At the HSE level, Ge substituting for Mg in MgB4 (Pnma) (1 in 8) shows a calculated widest band gap in the vicinity of the Fermi level of 0.397 eV and a calculated energy of the lowest unoccupied state relative to the highest occupied state of 0.397 eV.
According to r²SCAN, Ti substituting for Si in Fe3Si (Fm-3m) (1 in 8) (remark: doubtful) has an electronic DOS in a window of about ±0.4 eV centered on the Fermi energy of 0.747 states/eV per atom, a spin polarisation near the Fermi level of -41.89 %, a total magnetization of the cell of 52.36 Bohr magnetons and a largest local magnetic moment (spin contribution) of 2.725 Bohr magnetons.
According to r²SCAN, a Sb substitutional on P (Sb(P)) (site 3 of 5) in Mo8P5 (Pm) (substituted fraction x = 1/10) has a substitution energy of 2.9 eV.
According to GGA-PBEsol, a neutral Ti-on-Sr antisite defect (Ti(Sr)) in TiSrF5 (C2/c) (28-atom host supercell, chemical potentials taken from the elemental phases) has a defect formation energy of 4.1 eV.
At the BLYP level, an In substitutional on Zn (In(Zn)) in ZnSr2NSb (P21/m) (substituted fraction x = 1/8) (remark: doubtful: it includes the strain energy of another functional's geometry) shows a substitution energy of 1.4 eV.
At the HSE06+D3 level, a nanosheet of Ga2In2S3Se (Cm) (1-layer) shows a calculated min. direct gap of 2.901 eV.
At the HSE level, the (11-20) surface of Hf4GaAsN2 (P-6m2) (6.6 Å film) (remark: doubtful: it includes the strain energy of another functional's geometry) shows a surface energy of 1.8 J/m².
According to GGA-PBEsol, Al5NiCo2Ru2 (R-3m) has a bulk modulus B of 200 GPa.
According to HSE, the (100) surface of HgSe (Pmmn) (6.5 Å thick film) has a calculated min. direct gap of 1.420 eV. As measured, bulk HgSe (F-43m) has a band gap of 0.0 eV (zero-gap material).
At the r²SCAN+D3(BJ)-ATM level, a neutral S-site vacancy (V(S)) (site 1 of 7) in Mo2Nb2S7Se (Pm) (cell size N_atoms = 24) shows an electronic DOS in a window of about ±0.4 eV centered on the Fermi energy of 0.459 states/eV per atom.
At the r²SCAN level, a neutral F-site vacancy (V(F)) (site 1 of 2) in CdKFr2F6 (I4/m) (30-atom host supercell, chemical potentials taken from the elemental phases) (remark: doubtful: a label or description may not fit the structure that was computed) shows a defect formation energy of 0.7 eV.
At the r²SCAN level, LiZrCu2Au2 (Imm2) shows an E_f of -0.3 eV/atom.